First-principles data

The band of the Si-H stretch of SiH2 bonded to two Si (2 modes per cell) at the reacting site after the step Si2H6(g) → Si2H5* + H* (at two bonded surface atoms (bare Si and bare Si)) on Si(110) covered with hydrogen except at the reacting site (1.3 nm² cell) was studied in PBEsol (remark: not checked against measurements; the product may have lower forms), where its infrared band strength per cell for out-of-plane polarisation equals 5.9 km/mol.
Within rev-vdW-DF2, the band of the Mo-F stretch of F bonded to Mo (2 modes per cell) at the reacting site after the step N-MoF5* + N2H4 → N-MoF4(NHNH2)* + HF (earlier: MoF6 binds at N-H and loses F as HF; one surface proton had also moved) on β-Si3N4(0001) with 6.0 NH2 and 6.0 NH per nm² (1.5 nm² cell) (remark: not checked against measurements; the product may have lower forms; less sure, as it couples to atoms that were held) is found to have an infrared band strength per cell for out-of-plane polarisation of 2.2 km/mol.